Calculations on the magnesium–nitrogen complex (MgZr–NO) in baddeleyite (zirconium oxide) (charge 0, spin 1/2, on the O site with 3 Zr at a mean 2.09 Å, about C1 symmetry, nucleus: Zr with 6 O at 2.11 to 2.22 Å and 1 N at 2.24 Å, 2.24 Å from the atom with the most spin) with r²SCAN on HSE06 geometries (remark: the isotropic part lacks core polarization; in a test radical the isotropic part was over 25% off the all-electron value) yield an axial ⁹¹Zr hyperfine coupling b (A∥ = a + 2b) of 0.69 MHz.

With DD-RSH-CAM, we obtain for interstitial copper (Cu_i) in tetragonal ordered Ga0.5Al0.5Sb (No. 115) (ordered phase of the alloy) (remark: a lower state may be missing; spin-orbit coupling matters here, and is left out; a less sure level; not converged with the cell's size; less sure for a partly filled d or f shell; this method missed its lab check) a transition level above valence band (+1/0) of 1.10 eV and a transition level below conduction band (+1/0) of 0.06 eV.

Calculations on a free-standing (111) slab, 1.19 nm thick, of cubic Au (gold) (No. 225) (5-atomic-layer slab, ordered F adsorption on the top side at a coverage of 6.8 × 10¹⁴ atoms/cm²) with PBEsol on rescaled r²SCAN geometries yield a density of states at the Fermi level (per atom of the conductor) of 0.295 states/(eV atom).

Calculations on germanium (111), monolayer hydrogen-terminated (one H per top Ge atom), after 2.4 H per nm² are replaced by fluorine (1.25 nm² surface cell) with HSE06//r²SCAN+rVV10 (remark: r2SCAN+rVV10 missed its lab check on level shifts) yield a shift of the vacuum level from the unmodified surface (against the potential deep in the slab) of 0.96 eV.

Calculations on CoCp(CO)2 adsorbed on Co/Si-terminated CoSi(100) precovered with 14.1 Si per nm² (1.56 nm² cell) with rev-vdW-DF2 (remark: the surface itself rearranges) yield a shortest bond from adsorbate Co to surface Si of 2.47 Å, a shortest bond from adsorbate C to surface Si of 1.86 Å, a shortest bond from adsorbate O to surface Si of 1.74 Å, a longest Co-C bond length within the adsorbate of 2.12 Å, a longest C-C bond length within the adsorbate of 1.44 Å and a longest C-O bond length within the adsorbate of 1.40 Å.

Calculations on the band of the bend of OH bonded to Si (mixed with the Si-O stretch of OH bonded to Si; motion of the slab's own bonds; the highest in wavenumber of 3 such; one mode per cell) at the reacting site before the step O-H* + O-MoOCl3* → (O)2MoOCl2* + HCl (earlier: MoOCl4 binds at O-H and loses Cl as HCl) on amorphous SiO2 slab bearing 4.1 OH per square nanometer of surface (cell area 1.5 nm²) with GGA-PBEsol (remark: not checked against measurements; one small patch, and a learned potential made the glass; rough, from few k-points) yield an infrared intensity (per cell, summed over both in-plane directions) of 460 km/mol.

With rev-vdW-DF2, we obtain for Ir in place of one Pd atom in the top plane of the Pd(111) surface (remark: this method missed its lab check on pure metals) a substitution energy (Ir taken from solid Ir, Pd returned to solid Pd) of 0.82 eV and a segregation energy (from the like site 4.5 Å deep, negative if this site is favored) of 0.46 eV.

Calculations on O interstitial in amorphous In-Ga-Zn-O (In:Ga:Zn = 1:1:4) (site hosting a peroxo group at defect charge 0, one O having Zn and In neighbors at 2.00 and 2.20 Å respectively, its partner two Zn at 1.97 and 1.99 Å) with HSE06 hybrid DFT (remark: a learned potential made the glass; not checked against measurements, and a related check on crystals missed; one site in one model; includes a lasting rearrangement of the glass) yield a transition level above valence band (0/-2) of 1.44 eV.

Calculations on the band of the C-C stretch of CH3 bonded to C (mixed with the rock of CH3 bonded to C; the higher in wavenumber of 2 such; 2 modes per cell) at the reacting site after the step N-H* + Hf(NEtMe)4 → N-Hf(NEtMe)3* + HNEtMe on β-Si3N4(0001) with 6.0 NH2 and 6.0 NH per nm² (1.5 nm² cell) with GGA-PBEsol (remark: such values missed their lab check in r2SCAN+rVV10; the product may have lower forms) yield a harmonic wavenumber (intensity-weighted mean) of 1035 cm-1.

Calculations on thermal ALD of RuSi on Ru/Si-terminated CsCl-type RuSi(110) from RuH2(PF3)4, then SiH3N(CH3)2 (doses: 10 Pa for 2 s then 100 Pa for 10 s, with 5 s purges) with a mean-field microkinetic model on r²SCAN+rVV10//rev-vdW-DF2 (worse than guessing on published processes) (remark: this model missed its lab check; growth from the precursor alone may be false; saturation is unsure, as dense layers rebuild the surface; no growth of RuSi, with solid C favoured; that may be false, as this functional puts deposition too far uphill) yield a net Ru growth per cycle (300 °C) of 0.0086 atoms/nm² and a net Si growth per cycle (300 °C) of 0.013 atoms/nm².

Calculations on diamond (Fd-3m) with Sn on 3.12% of the C sites (5.5×10²¹ cm⁻³) (periodic array of neutral dopants, at the undoped r2SCAN lattice, no spin-orbit coupling) with HSE06 on r²SCAN geometries (remark: not checked against measurements) yield a shift of the valence band edge on doping (aligned at the host's cores) of 0.773 eV, a spectral weight kept by the valence band edge of 62 %, a share of the valence band edge on Sn of 17 %, a shift of the conduction band edge on doping (aligned at the host's cores) of -0.012 eV, a spectral weight kept by the conduction band edge of 85 % and a share of the conduction band edge on Sn of 8.8 %.

Calculations on Ga on Si's site next to Te on Si's site in diamond cubic Si (Fd-3m) (charge 0, spin 1/2, about C3v symmetry, nucleus: Te with 3 Si at 2.61 to 2.62 Å and 1 Ga at 2.72 Å, part of the defect, 2.61 Å from the atom with the most spin) with HSE06 hybrid DFT (remark: the cell is far too small for this state; sensitive to the k-mesh) yield a net spin on the atom (in its Voronoi cell) of 0.024 electrons, a net s spin on the atom (in its PAW sphere) of 0.029 electrons, a net p spin on the atom (in its PAW sphere) of -0.009 electrons and a net d spin on the atom (in its PAW sphere) of 0.002 electrons.